{"compound": "amorphous SiO2 with 4.1 OH/nm²", "system": "band of the antisymmetric Si-O stretch of OH bonded to Si (mixed with the Si-O stretch of O bonded to Hf and Si; 2 modes per cell) at the reacting site before the step O-H* + (O)2Hf(NEtMe)2* → (O)3Hf(NEtMe)* + HNEtMe (earlier: Hf(NEtMe)4 binds at O-H and loses NEtMe as HNEtMe, then the grafted group loses NEtMe as HNEtMe to another O-H), simulation cell of 1.5 nm²", "method": "r2SCAN+rVV10", "remark": "one small patch, and a learned potential made the glass", "d_avg of the bonds involved in the stretching mode [angstrom]": 1.607, "Cartesian spring constant between the bonded atoms along the internuclear axis [eV/Å²]": 29.7, "assigned motion's contribution to the vibrational band [%]": 32}
{"compound": "hydroxylated α-Al2O3(0001) with a bridging OH density of 15.3 nm⁻²", "system": "band of the Al-O stretch of OH bonded to two Al and Ru (2 modes per cell) at the reacting site after the step O-H* + Ru(EtCp)2 → O-Ru(EtCp)* + EtCpH, simulation cell of 1.4 nm²", "method": "PBEsol", "remark": "the product may have lower forms", "d_avg of the bonds involved in the stretching mode [angstrom]": 1.850}
{"compound": "Si(100)-(2×1):H with one H bonded to each Si of every dimer", "system": "band of the symmetric C-H stretch of CH3 bonded to C (4 modes per cell) at the reacting site after the step Si-H* + Ir(acac)3 → Si-Ir(acac)2* + Hacac, simulation cell of 1.2 nm²", "method": "rev-vdW-DF2", "remark": "the product may have lower forms", "d_avg of the bonds involved in the stretching mode [angstrom]": 1.102}
{"compound": "hydroxylated m-HfO2(-111) surface (OH coverage: 2.3 nm⁻² terminal, 2.3 nm⁻² bridging)", "system": "band of the O-H stretch of hydrogen-bonded OH bonded to Ga and Hf (one mode per cell) at the reacting site after the step O-H* + GaEt3 → O-GaEt2* + C2H6, simulation cell of 1.3 nm²", "method": "r2SCAN+rVV10", "remark": "the product may have lower forms", "d_avg of the bonds involved in the stretching mode [angstrom]": 0.966, "Cartesian spring constant between the bonded atoms along the internuclear axis [eV/Å²]": 47.3, "hydrogen-bonded H···O separation [angstrom]": 2.13}
{"compound": "β-Si3N4(0001) with 6.0 NH2/nm² and 6.0 NH/nm²", "system": "band of the symmetric N-H stretch of weakly hydrogen-bonded NH2 bonded to Si (5 modes per cell) at the reacting site before the step N-MoF5* + N2H4 → N-MoF4(NHNH2)* + HF (earlier: MoF6 binds at N-H and loses F as HF; one surface proton had also moved), simulation cell of 1.5 nm²", "method": "r2SCAN+rVV10", "d_avg of the bonds involved in the stretching mode [angstrom]": 1.012, "Cartesian spring constant between the bonded atoms along the internuclear axis [eV/Å²]": 41.8, "hydrogen-bond H···acceptor distance (F or N acceptor) [angstrom]": 2.40}
{"compound": "bare Ru(0001)", "system": "band of the antisymmetric Mo-O stretch of O bonded to Mo and Ru (one mode per cell) at the reacting site before the step MoO2Cl* → MoO2* + Cl* (earlier: MoO2Cl2 dissociates at its bond to Cl), 1.0 nm² cell", "method": "r2SCAN+rVV10", "d_avg of the bonds involved in the stretching mode [angstrom]": 1.778, "Cartesian spring constant between the bonded atoms along the internuclear axis [eV/Å²]": 28.6}
{"compound": "Ge(100)-(2×1), with one SH and one H on each dimer, and every SH on the same side of the row", "system": "band of the Hf-Cl stretch of Cl bonded to Hf (the lower in wavenumber of 2 such; one mode per cell) at the reacting site after the step S-H* + HfCl4 → S-HfCl3* + HCl, 1.3 nm² cell", "method": "PBEsol", "remark": "the product may have lower forms", "d_avg of the bonds involved in the stretching mode [angstrom]": 2.384}